Simulation summary

- bare AlN(10-10), N atom (in C6H14N; bonded to 2 C, and to Al of the surface) of the adsorbed product of the step SiH3(NiPr2) → SiH3* + NiPr2*, coverage 1.08 per nm²: r²SCAN on r²SCAN+rVV10 geometries (remark: the product may have lower forms) Bader effective charge of nitrogen in the ground state -1.38 e, Bader charge of N with the core hole (hole charge included) -1.26 e, adsorbate Bader electron gain in the core-hole state (overstates charge transfer) 0.19
- fluorinated monoclinic HfO2(-111), with 18.3 F per nm², N atom (bonded to 2 C and Si, and to Hf of the surface; one of 2 alike) of intact adsorbed SiH(NMe2)3, coverage 0.76 per nm²: r²SCAN on r²SCAN+rVV10 geometries (remark: the surface is metastable, as it has a lower form; a bond of the surface opens) Bader effective charge of nitrogen in the ground state -1.52 e, Bader charge of N with the core hole (hole charge included) -1.32 e, adsorbate Bader electron gain in the core-hole state (overstates charge transfer) 0.13, full span of initial-state N 1s XPS shifts within the set of like atoms (highest − lowest) 0.30 eV
- β-Si3N4 (0001) surface without adsorbates, surface N atom (bonded to Si, and to S of the adsorbate; 1.1 Å above the adsorbate-free surface's top heavy atom; one of 2 alike) beside reacted SF6 (split into F2S (on N) and 4 × F (on Si)), adsorbate coverage of 0.67 per nm²: r²SCAN on r²SCAN+rVV10 geometries (remark: the surface is metastable, as it has a lower form; other products may be lower) Bader effective charge of nitrogen in the ground state -1.85 e, Bader charge of N with the core hole (hole charge included) -1.43 e, full span of initial-state N 1s XPS shifts within the set of like atoms (highest − lowest) 0.16 eV
- zinc-blende InP (F-43m), vacancy-nitrogen pair (V_P–N_P), charge +3, atom: N with 4 In at 2.16 to 2.29 Å, part of the defect: r²SCAN ground-state partial charge on nitrogen from Bader analysis -1.25 e
- clean (110) surface of molybdenum, N atom (bonded to C and W, and to Mo of the surface; one of 2 alike) of intact adsorbed W(NtBu)2(NMe2)2, adsorbate coverage of 0.65 per nm²: r²SCAN on r²SCAN+rVV10 geometries (remark: partly dissociated, with a bond stretched by over 18%; at best metastable, as a reacted form is lower) Bader effective charge of nitrogen in the ground state -1.22 e, Bader charge of N with the core hole (hole charge included) -1.19 e, adsorbate Bader electron gain in the core-hole state (overstates charge transfer) 0.83
- hexagonal BN, nitrogen-magnesium pair (N_B–Mg_B), at the experimental lattice parameters, charge state -1: r²SCAN Bader charge of one N atom 1.0 Å from the defect center -1.34 e, partial charge q from Bader analysis of one N atom 1.8 Å away from the defect center, the lower in signed value of 2 types there -2.20 e, q_Bader(N) for one atom 1.8 Å from the defect center (higher of 2 distinct values at this distance) -0.01 e, Bader charge of one N atom 2.1 Å from the defect center -1.52 e, average Bader charge of 2 B atoms 2.2 Å from the defect center 2.19 e, Bader charge of one N atom 2.5 Å from the defect center -2.19 e
- wurtzite GaN (P63mc), interstitial Ni, charge 0, atom: N with 4 Ga at 1.87 to 1.96 Å, 3.5 Å from the defect: r²SCAN ground-state partial charge on nitrogen from Bader analysis -1.60 e, shift in the QTAIM atomic charge of N from its value in the defect-free crystal 0.01 e